Calculated properties

## ordered Pb₂CdSe₂.₅Te₀.₅(101̄0) surface (space group #164), 7.4 Å film
r2SCAN results
CBM depth below vacuum: 3.90 eV

## ZnMoN₂(112̄0) surface (space group #194), 5.8 Å film
HSE06 results
CBM depth below vacuum: 3.44 eV

## SrNiF₄(0 1 0) surface (space group #36), 21.5 Å film
LDA results
remark: not the ground state
CBM depth below vacuum: 4.98 eV

## BaMoO₄(1 0 0) surface (space group #11), 13.8 Å film
HSE06 results
CBM depth below vacuum: 1.40 eV

## Tl₂ReCl₂Br₄(1 1 0) surface (space group #12), 17.2 Å film
PBEsol results
remark: not the ground state
CBM depth below vacuum: 5.02 eV

## BeZn₄Se₃Te₂(1 0 0) surface (space group #44), 8.1 Å film
r2SCAN results
CBM depth below vacuum: 3.34 eV

## InPbClI₂ (space group #63), sheet, 1 layer
SOGGA results
CBM depth below vacuum: 3.35 eV

## ordered WS₁.₅Te₀.₅, sheet
HISS results
remark: doubtful: the k-mesh, or the interpolation on it, may be too coarse
CBM depth below vacuum: 4.18 eV

## TeAsCl, neutral V_Te center in a sheet, 36-atom cell
HISS results
remark: doubtful
CBM depth below vacuum: 4.80 eV

## UAg₂Tl₂Se₄(0 1 0) surface (space group #12), 4.2 Å film
r2SCAN results
CBM depth below vacuum: 4.52 eV

## In2PBi (space group I-42d), (110) surface, 4.5 Å film
HSE06 results
CBM depth below vacuum: 3.28 eV

## In2Ga4Te5Se, sheet
LDA results
remark: doubtful
CBM depth below vacuum: 3.72 eV

## ordered BeHg₀.₅Zn₀.₅Te₂(112̄0) surface (space group #156), 8.3 Å film
HSE06 results
CBM depth below vacuum: 3.25 eV

## AgSn2As3 (space group Cc), (010) surface, 12.8 Å film
HISS results
CBM depth below vacuum: 4.59 eV

## NaHF₂(0 0 1) surface (space group #58), 10.3 Å film
SCAN+rVV10 results
CBM depth below vacuum: 1.17 eV

## LiO2Cl (space group P42/ncm), sheet, 2 layers
LDA results
CBM depth below vacuum: 2.34 eV

## NaCuC₂(1 1 0) surface (space group #123), 13.1 Å film
HISS results
CBM depth below vacuum: 3.61 eV

## Sr2SiO4 (space group P21/m), (100) surface, 10.4 Å film
HISS results
CBM depth below vacuum: 1.70 eV

## α-RuP₄(0 1 0) surface (space group #14), 4.7 Å film
HSEsol results
CBM depth below vacuum: 4.82 eV

## LiAgSO4 (space group I-4), (100) surface, 12.7 Å film
PBEsol results
CBM depth below vacuum: 3.89 eV

## gamma-CsPbI₃(0 1 0) surface, 9.5 Å film
LDA results
CBM depth below vacuum: 3.22 eV

## HgZnSe2 (space group Cm), (010) surface, 10.3 Å film
r2SCAN results
CBM depth below vacuum: 4.49 eV

## BiRhBr₆ (space group #5), sheet, 2 layers
r2SCAN+rVV10 results
CBM depth below vacuum: 4.88 eV

## SbSeCl (space group #166), sheet, 5 layers
rVV10 results
remark: doubtful
CBM depth below vacuum: 5.75 eV

## ordered ZnS₀.₄Se₀.₂Te₀.₄(0 1 0) surface (space group #8), 8.1 Å film
HSE06 results
CBM depth below vacuum: 3.20 eV

## Cs2AgNbS4 (space group Fddd), (010) surface, 7.0 Å film
HISS+SOC results
CBM depth below vacuum: 2.08 eV

## perovskite InCrO₃(0 0 1) surface, 5.2 Å film
HISS results
remark: not the ground state
CBM depth below vacuum: 3.98 eV

## SrBeAsH(112̄0) surface (space group #156), 5.9 Å film
PBEsol results
CBM depth below vacuum: 3.25 eV

## MgCd3STe3 (space group R3m), (11-20) surface, 8.9 Å film
PBEsol results
CBM depth below vacuum: 3.94 eV

## Rb₂LiAlF₆(112̄0) surface (space group #164), 11.7 Å film
r2SCAN results
CBM depth below vacuum: 1.00 eV

## Ag₂ZrCl₆(0001) surface (space group #148), 17.5 Å film
r2SCAN results
CBM depth below vacuum: 4.41 eV

## KTe(112̄0) surface (space group #194), 8.3 Å film
r2SCAN results
CBM depth below vacuum: 2.94 eV